* ordered WS₁.₅Se₀.₅ (Cm, no. 8): rev-vdW-DF2 unit-cell edge length a 12.73 Å, lattice constant b 3.205 Å, length of lattice vector c 5.546 Å, ρ 8.052 g/cm^3, mean NN distance 2.436 Å, β angle of the conventional unit cell 98.23 deg
* MgCu₂SnSe₄ (Pmn2₁, no. 31), Cd_{Cu} defect, 1/8 substitution: r²SCAN unit-cell edge length a 8.245 Å, lattice constant b 7.105 Å, length of lattice vector c 6.757 Å, mean dopant–neighbour distance over the 4 closest atoms 2.649 Å, relative change in volume per atom 2.925 %
* CaMg₂Co₉ (R-3m, no. 166): PBEsol unit-cell edge length a 4.827 Å, length of lattice vector c 23.19 Å
* Pb₅Cd₂Se₂Te₅ (Cm, no. 8): r²SCAN unit-cell edge length a 7.721 Å, lattice constant b 4.452 Å, length of lattice vector c 25.60 Å
* BaCu4O4 (P4/nbm), Rb substituting for Ba, 1 in 4: r²SCAN unit-cell edge length a 6.506 Å, length of lattice vector c 6.475 Å, mean dopant–neighbour distance over the 8 closest atoms 2.966 Å, relative change in volume per atom 2.797 %
* MgAl₂ (Fddd, no. 70), Zn_{Al} defect (next to 8 Al and 4 Mg), 1/16 substitution: r²SCAN unit-cell edge length a 5.867 Å, lattice constant b 5.867 Å, length of lattice vector c 24.78 Å, mean dopant–neighbour distance over the 12 closest atoms 2.906 Å, relative change in volume per atom -0.384 %
* Sn (Pa-3, no. 205): PBEsol unit-cell edge length a 5.993 Å, ρ 7.325 g/cm^3, mean NN distance 3.095 Å, minimum nearest-neighbour distance 3.095 Å; vs experiment: Sn (body-centred tetragonal, I41/amd): density = 7.28 g/cm³
* Hf₃Ge₂ (P4/mbm, no. 127), Ta_{Hf} defect (6-fold site), with 8.33% tantalum: r²SCAN unit-cell edge length a 7.098 Å, length of lattice vector c 3.673 Å, mean dopant–neighbour distance over the 6 closest atoms 2.759 Å, relative change in volume per atom -1.300 %
* RbTlCdSe2 (C2/m): PBEsol unit-cell edge length a 17.50 Å, lattice constant b 4.400 Å, length of lattice vector c 9.736 Å, ρ 5.679 g/cm^3, mean NN distance 2.876 Å, β angle of the conventional unit cell 119.0 deg
* langasite-type Ba₃Ga₃Si₂NbO₁₄, Sb_{Si} defect, 1/4 substitution: r²SCAN unit-cell edge length a 8.618 Å, length of lattice vector c 5.228 Å, mean dopant–neighbour distance over the 4 closest atoms 1.973 Å, relative change in volume per atom 2.444 %
* delta-Pd₂Al₃ (P-3m1, no. 164), Ti_{Pd} defect, 1/18 substitution: r²SCAN unit-cell edge length a 4.234 Å, length of lattice vector c 5.177 Å, mean dopant–neighbour distance over the 11 closest atoms 2.733 Å, relative change in volume per atom 1.048 %
* Mg₂Au₄AgAl (R-3m, no. 166): r²SCAN unit-cell edge length a 4.573 Å, length of lattice vector c 22.57 Å
* Ta₂CoSi₂ (C2/m, no. 12), Pt_{Co} defect, 1/6 substitution: r²SCAN unit-cell edge length a 9.681 Å, lattice constant b 3.682 Å, length of lattice vector c 9.051 Å, mean dopant–neighbour distance over the 4 closest atoms 2.345 Å, relative change in volume per atom 1.753 %
* TaMo₃S₆Se₂ (P-6m2, no. 187), P_{S} defect (site 3 of 3), 1/18 substitution: r2SCAN+D3(BJ) unit-cell edge length a 3.245 Å, length of lattice vector c 24.74 Å, mean dopant–neighbour distance over the 3 closest atoms 2.420 Å, relative change in volume per atom -0.403 %
* Mg3Pd3In (R-3m), Au substituting for Pd, 1 in 12: r²SCAN unit-cell edge length a 8.994 Å, length of lattice vector c 5.501 Å, mean dopant–neighbour distance over the 8 closest atoms 2.783 Å, relative change in volume per atom 0.920 %
* BeZn₄Se₃Te₂ (Imm2, no. 44): HSE06 unit-cell edge length a 4.075 Å, lattice constant b 4.088 Å, length of lattice vector c 28.93 Å, ρ 5.256 g/cm^3, mean NN distance 2.475 Å, minimum nearest-neighbour distance 2.343 Å
* YSc2N3 (Pmmn), C substituting for N (next to 4 Sc and 2 Y), 8.33% C: r²SCAN unit-cell edge length a 3.273 Å, lattice constant b 4.682 Å, length of lattice vector c 9.877 Å, mean dopant–neighbour distance over the 6 closest atoms 2.347 Å, relative change in volume per atom 1.009 %
* GaAl4As3Sb2 (I-4m2): r²SCAN unit-cell edge length a 4.153 Å, length of lattice vector c 29.43 Å
* ordered In₀.₆₂₅Ga₀.₃₇₅As (Pm, no. 6), P_{As} defect (site 4 of 8), 1/16 substitution: r²SCAN unit-cell edge length a 7.280 Å, lattice constant b 4.188 Å, length of lattice vector c 13.89 Å, mean dopant–neighbour distance over the 4 closest atoms 2.546 Å, relative change in volume per atom -0.654 %
* Mg2BeCd3Te6 (P3m1): HSE06 unit-cell edge length a 4.505 Å, length of lattice vector c 22.29 Å
* Zr₂Pt₂GaSb (Fdd2, no. 43), As_{Sb} defect, 1/4 substitution: r²SCAN unit-cell edge length a 8.856 Å, lattice constant b 8.859 Å, length of lattice vector c 12.53 Å, mean dopant–neighbour distance over the 4 closest atoms 2.707 Å, relative change in volume per atom -1.197 %
* MAX-phase Ti₂GaC, B_{C} defect, 1/8 substitution: r²SCAN unit-cell edge length a 3.078 Å, length of lattice vector c 13.39 Å, mean dopant–neighbour distance over the 6 closest atoms 2.153 Å, relative change in volume per atom 0.908 %
* CuHf₂Bi₃ (P-4m2, no. 115), Pd_{Cu} defect, 1/4 substitution: r²SCAN unit-cell edge length a 4.035 Å, length of lattice vector c 8.710 Å, mean dopant–neighbour distance over the 8 closest atoms 2.955 Å, relative change in volume per atom 0.391 %
* Y3In3ZrTe8 (R-3m), As substituting for Te (6-fold site), 12.5% As: r²SCAN unit-cell edge length a 8.594 Å, length of lattice vector c 23.05 Å, mean dopant–neighbour distance over the 6 closest atoms 2.979 Å, relative change in volume per atom -6.165 %
* MnPt₆Zn₅ (Cmmm, no. 65): PBEsol (remark: not the ground state) unit-cell edge length a 4.002 Å, lattice constant b 12.00 Å, length of lattice vector c 6.994 Å, ρ 15.34 g/cm^3, mean NN distance 2.652 Å, minimum nearest-neighbour distance 2.647 Å
* VPdNi₆ (P4/mmm, no. 123): r²SCAN unit-cell edge length a 5.085 Å, length of lattice vector c 3.482 Å
* Ga5AlN6 (Pmm2): r²SCAN unit-cell edge length a 3.166 Å, lattice constant b 9.499 Å, length of lattice vector c 4.474 Å
* MgSc₂TaN₄ (P2/m, no. 10), Mo_{Ta} defect, 1/4 substitution: r²SCAN unit-cell edge length a 5.385 Å, lattice constant b 3.115 Å, length of lattice vector c 5.413 Å, mean dopant–neighbour distance over the 6 closest atoms 2.200 Å, relative change in volume per atom -0.421 %
* Sr₁₆Cu₁₅Pd (P-6m2, no. 187): r²SCAN unit-cell edge length a 8.578 Å, length of lattice vector c 15.78 Å
* Ba₃Ag₈ (Immm, no. 71), Pd_{Ag} defect (site 1 of 4), 1/24 substitution: r²SCAN unit-cell edge length a 4.531 Å, lattice constant b 4.780 Å, length of lattice vector c 28.07 Å, mean dopant–neighbour distance over the 4 closest atoms 2.747 Å, relative change in volume per atom -0.443 %
* LuSi₂NbO₈ (I-4, no. 82): r²SCAN unit-cell edge length a 4.710 Å, length of lattice vector c 10.57 Å
* MgY2Pd3 (P4/mmm): r²SCAN unit-cell edge length a 3.429 Å, length of lattice vector c 10.02 Å, ρ 7.347 g/cm^3, mean NN distance 2.917 Å, average nearest-neighbor distance around Y (CN = 14) 3.181 Å